When the gas-phase ligand exchange NbBr5 + SiCl4 → NbBr4Cl + SiBrCl3 is calculated with PW6B95-D3(BJ)//ωB97X-D3(BJ) (remark: not checked against measurements), the activation enthalpy at 298 K relative to the separated reactants on the singlet surface is 83.5 kJ mol⁻¹.

When the gas-phase formation of Hf(OH)4 and HF from Hf(OH)3F and H2O by protonolysis is calculated with ωB97M-V//ωB97X-D3(BJ) (remark: this method missed its lab check on activation energies; the saddle lies below the separated products), the activation enthalpy at 298 K relative to the separated reactants on the singlet surface is 11.1 kJ mol⁻¹.

We ran r2SCAN-D4//ωB97X-D3(BJ) on the vapor-phase silylation Ru(CH2CHCH2)2(1,5-cod) + SiH4 → Ru(CH2CHCH2)(SiH3)(1,5-cod) + CH3CHCH2 (cod: 1,5-cyclooctadiene) (remark: not checked against measurements; part of the path wasn't followed, so the barrier may be higher) and found that its activation enthalpy at 298 K relative to the separated reactants on the singlet surface is 75.6 kJ mol⁻¹.

When the gas-phase formation of Sn(OH)3Cl and HCl from Sn(OH)2Cl2 and H2O by protonolysis is calculated with PW6B95-D3(BJ)//ωB97X-D3(BJ) (remark: the same calculation in ωB97M-V missed its lab check on activation energies; the saddle lies below the separated products), the activation enthalpy at 298 K relative to the separated reactants on the singlet surface is 39.5 kJ mol⁻¹.

When the O-atom transfer Ru(CO)3(g) + N2O(g) → RuO(CO)3(g) + N2(g) is calculated with PW6B95-D3(BJ)//ωB97X-D3(BJ) (remark: the same calculation in ωB97M-V missed its lab check on activation energies; spin-contaminated; a far lower saddle may exist), the activation enthalpy at 298 K relative to the separated reactants on the singlet surface is 9.9 kJ mol⁻¹.

When the gas-phase oxidative addition Rh(MeCp) + CH3OH → RhH(CH3O)(MeCp) is calculated with PBE0-D3(BJ)//ωB97X-D3(BJ) (remark: the same calculation in ωB97M-V missed its lab check on activation energies), the Δ‡H at 298 K (triplet PES, referenced to separated reactants) is 26.9 kJ mol⁻¹.

When the ligand redistribution SiH2I2(g) + SiCl(CH3)3(g) → SiHClI2(g) + SiH(CH3)3(g) is calculated with CCSD(T)//ωB97X-D3(BJ) (remark: not checked against measurements; its basis overbinds saddles with such heavy atoms, so the barrier is probably too low), the activation enthalpy at 298 K relative to the separated reactants on the singlet surface is 180.5 kJ mol⁻¹.

When the gas-phase abstraction pathway from SiH(CH3)3 + CF3 to SiH(CH2)(CH3)2 + CHF3 is calculated with ωB97M-V//ωB97X-D3(BJ) (remark: this method missed its lab check on activation energies), the enthalpy of activation at 298 K (doublet pathway, from separated reactants) is 32.7 kJ mol⁻¹.

When the gas-phase formation of WO(OH)4 and HF from WO(OH)3F and H2O by protonolysis is calculated with ωB97M-V//ωB97X-D3(BJ) (remark: this method missed its lab check on activation energies; the saddle lies below the separated products), the activation enthalpy at 298 K relative to the separated reactants on the singlet surface is 9.8 kJ mol⁻¹.

We ran PW6B95-D3(BJ)//ωB97X-D3(BJ) on the gas-phase ligand exchange SiH2I2 + BCl3 → SiHClI2 + BHCl2 (remark: not checked against measurements) and found that its activation enthalpy at 298 K relative to the separated reactants on the singlet surface is 82.2 kJ mol⁻¹.

When the gas-phase formation of Nb(HCOO)(CH3)3Cl and HCl from Nb(CH3)3Cl2 and HCOOH by protonolysis is calculated with PBE0-D3(BJ)//ωB97X-D3(BJ) (remark: the same calculation in ωB97M-V missed its lab check on activation energies; the saddle lies below the separated products), the activation enthalpy at 298 K relative to the separated reactants on the singlet surface is 2.6 kJ mol⁻¹.

We ran r2SCAN-D4//ωB97X-D3(BJ) on the gas-phase formation of CrO2(CH3O)Cl and HCl from CrO2Cl2 and CH3OH by protonolysis (remark: the same calculation in ωB97M-V missed its lab check on activation energies) and found that its activation enthalpy at 298 K relative to the separated reactants on the singlet surface is 40.5 kJ mol⁻¹.

We ran PBE0-D3(BJ)//ωB97X-D3(BJ) on the gas-phase protolysis Pt(CH2CHCH2)2 + CH3C(O)OH → Pt(CH2CHCH2)(CH3C(O)O) + CH3CHCH2 (remark: the same calculation in ωB97M-V missed its lab check on activation energies; part of the path wasn't followed, so the barrier may be higher) and found that its activation enthalpy at 298 K relative to the separated reactants on the singlet surface is 43.0 kJ mol⁻¹.

When the gas-phase protolysis Ni(CH2CHCH2)Cp + HN(CH3)2 → Ni(N(CH3)2)Cp + CH3CHCH2 is calculated with ωB97M-V//ωB97X-D3(BJ) (remark: this method missed its lab check on activation energies), the activation enthalpy at 298 K relative to the separated reactants on the singlet surface is 73.1 kJ mol⁻¹.

When the gas-phase reaction Ru(C2H5)Cp(CO)2 + SiCl(OSiH3)3 → Ru(C2H5)Cl(CO)2 + Si(OSiH3)3(cyclo[CHCHCHCHCH]) (second reactant: a molecular model of a chloride; surface modeled: silica) is calculated with ωB97M-V//ωB97X-D3(BJ) (remark: not checked against measurements), the activation enthalpy at 298 K relative to the separated reactants on the singlet surface is 191.0 kJ mol⁻¹.

We ran PW6B95-D3(BJ)//ωB97X-D3(BJ) on the gas-phase formation of B(NH2)3 and HBr from BBr(NH2)2 and NH3 by protonolysis (remark: the same calculation in ωB97M-V missed its lab check on activation energies) and found that its activation enthalpy at 298 K relative to the separated reactants on the singlet surface is 19.9 kJ mol⁻¹.

When the gas-phase protolysis Pt(CH3O)(CH3)(cod) + CH3OH → Pt(CH3O)2(cod) + CH4 (cod: 1,5-cyclooctadiene) is calculated with PW6B95-D3(BJ)//ωB97X-D3(BJ) (remark: the same calculation in ωB97M-V missed its lab check on activation energies), the activation enthalpy at 298 K relative to the separated reactants on the singlet surface is 159.1 kJ mol⁻¹.

We ran PW6B95-D3(BJ)//ωB97X-D3(BJ) on the gas-phase reaction MoH2Cp2 + Si(OH)(CH3)(OSiH3)2 → MoH(OSi(CH3)(OSiH3)2)Cp2 + H2 (second reactant: a molecular model of a silanol beside a methyl; surface modeled: a low-k organosilicate) (remark: not checked against measurements) and found that its activation enthalpy at 298 K relative to the separated reactants on the singlet surface is 152.3 kJ mol⁻¹.

We ran PBE0-D3(BJ)//ωB97X-D3(BJ) on the gas-phase formation of AlH(CH3CH2O)(CH3) and CH4 from AlH(CH3)2 and CH3CH2OH by protonolysis (remark: the same calculation in ωB97M-V missed its lab check on activation energies) and found that its activation enthalpy at 298 K relative to the separated reactants on the singlet surface is -31.8 kJ mol⁻¹.

When the ligand redistribution MoH2Cl2(g) + BH3(g) → MoH3Cl(g) + BH2Cl(g) is calculated with PBE0-D3(BJ)//ωB97X-D3(BJ) (remark: not checked against measurements; the saddle lies below the separated products), the Δ‡H at 298 K (triplet PES, referenced to separated reactants) is -44.7 kJ mol⁻¹.

When the ligand redistribution HfF4(g) + SiH2I2(g) → HfF3I(g) + SiH2FI(g) is calculated with PW6B95-D3(BJ)//ωB97X-D3(BJ) (remark: not checked against measurements), the activation enthalpy at 298 K relative to the separated reactants on the singlet surface is 27.2 kJ mol⁻¹.

We ran PBE0-D3(BJ)//ωB97X-D3(BJ) on the gas-phase protolysis NbH3Cp2 + HCl → NbH2Cp2Cl + H2 (remark: the same calculation in ωB97M-V missed its lab check on activation energies) and found that its activation enthalpy at 298 K relative to the separated reactants on the singlet surface is 63.7 kJ mol⁻¹.

We ran PBE0-D3(BJ)//ωB97X-D3(BJ) on the homogeneous gas reaction VOCl3 + HI → V(OH)Cl3I (addition route) (remark: not checked against measurements) and found that its activation enthalpy at 298 K relative to the separated reactants on the singlet surface is 82.4 kJ mol⁻¹.

We ran r2SCAN-D4//ωB97X-D3(BJ) on O + Zn(CH3)2 → OH + Zn(CH2)(CH3) (abstraction, gas phase) (remark: the same calculation in ωB97M-V missed its lab check on activation energies; the saddle lies below the separated products) and found that its Δ‡H at 298 K (triplet PES, referenced to separated reactants) is -101.8 kJ mol⁻¹.

We ran r2SCAN-D4//ωB97X-D3(BJ) on the gas-phase ligand exchange PtH(MeCp)(CH3)2 + BH3 → PtH2(MeCp)(CH3) + BH2CH3 (remark: not checked against measurements; a lower saddle may exist) and found that its activation enthalpy at 298 K relative to the separated reactants on the singlet surface is 48.3 kJ mol⁻¹.

When the gas-phase formation of AlH(CH3O)2 and CH4 from AlH(CH3O)(CH3) and CH3OH by protonolysis is calculated with CCSD(T)//ωB97X-D3(BJ) (remark: the same calculation in ωB97M-V missed its lab check on activation energies), the activation enthalpy at 298 K relative to the separated reactants on the singlet surface is -10.8 kJ mol⁻¹.

We ran ωB97M-V//ωB97X-D3(BJ) on the gas-phase formation of Pt(CH3)I(CO)2 and CH4 from Pt(CH3)2(CO)2 and HI by protonolysis (remark: this method missed its lab check on activation energies) and found that its activation enthalpy at 298 K relative to the separated reactants on the singlet surface is 64.4 kJ mol⁻¹.

When the gas-phase protolysis Ti(CH3)2Cp2 + N2H4 → Ti(NH2NH)(CH3)2Cp + CpH is calculated with PW6B95-D3(BJ)//ωB97X-D3(BJ) (remark: the same calculation in ωB97M-V missed its lab check on activation energies), the activation enthalpy at 298 K relative to the separated reactants on the singlet surface is 99.0 kJ mol⁻¹.

We ran ωB97M-V//ωB97X-D3(BJ) on the gas-phase formation of Ta(CH3S)Cl4 and HCl from TaCl5 and CH3SH by protonolysis (remark: this method missed its lab check on activation energies) and found that its activation enthalpy at 298 K relative to the separated reactants on the singlet surface is 21.5 kJ mol⁻¹.

We ran ωB97M-V//ωB97X-D3(BJ) on the gas-phase formation of WO(CH3CH2O)F3 and HF from WOF4 and CH3CH2OH by protonolysis (remark: this method missed its lab check on activation energies; the saddle lies below the separated products) and found that its activation enthalpy at 298 K relative to the separated reactants on the singlet surface is -7.5 kJ mol⁻¹.

When the gas-phase formation of Ga(C2H5)2Br and C2H6 from Ga(C2H5)3 and HBr by protonolysis is calculated with PBE0-D3(BJ)//ωB97X-D3(BJ) (remark: the same calculation in ωB97M-V missed its lab check on activation energies), the activation enthalpy at 298 K relative to the separated reactants on the singlet surface is -10.3 kJ mol⁻¹.

When the gas-phase formation of Mo(OOH)Cl3 and HCl from MoCl4 and H2O2 by protonolysis is calculated with PBE0-D3(BJ)//ωB97X-D3(BJ) (remark: the same calculation in ωB97M-V missed its lab check on activation energies), the Δ‡H at 298 K (triplet PES, referenced to separated reactants) is 1.9 kJ mol⁻¹.